Computed values

formula	case	method	result
the second intermediate in the aqueous cleavage of the Ge-Ge bond of Ge(GeH3)2(OH)-GeH3 (a cluster model of germanium) by HF with H3O⁺	3 further explicit waters, etchant at 1 mol/L, its parts already together, associative path; at this point: with the bond broken and a new group on the center	ωB97M-V/SMD//B3LYP-D4	charge of the central Ge in Knizia's intrinsic atomic orbital scheme 0.93 e; q_IAO(leaving Ge) -0.30 e; WBI of the newly formed Ge–F bond 0.60
third saddle point along the reaction coordinate for Ge–Si cleavage by OH⁻ in water (SiGe modeled as a Ge(SiH₃)(OH)₂-SiH₃ cluster)	4 further explicit waters, etchant at 1 mol/L, associative path; at this point: H transfer	ωB97M-V/SMD//B3LYP-D4	charge of the central Ge in Knizia's intrinsic atomic orbital scheme 1.29 e; q_IAO(leaving Si) -0.04 e
fourth transition state in the aqueous oxidation of the Ge-Si bond of GeH3-SiH3 (a cluster model of SiGe) by H2O2 with F⁻	3 further explicit waters, etchant at 1 mol/L, its parts already together, multistep oxidation; at this point: Ge-O forms and O-O breaks	ωB97M-V/SMD//B3LYP-D4	charge of the central Ge in Knizia's intrinsic atomic orbital scheme -0.30 e; q_IAO(leaving Si) 1.07 e; Ge-O WBO (bond being formed) 0.19